Computed values

IrAl [Pm-3m], tungsten atoms randomly occupying iridium lattice sites, 2.8 defects per 100 lattice sites, i.e. 6% of the Ir sublattice by DFT (PBEsol) → shortest distance from W to the nearest W 2.51 Å, shortest distance from W to the nearest Ir 3.00 Å, shortest distance from W to the nearest Al 2.52 Å, shortest distance from Ir to the nearest Ir 2.94 Å, shortest distance from Ir to the nearest Al 2.49 Å, shortest distance from Al to the nearest Al 2.89 Å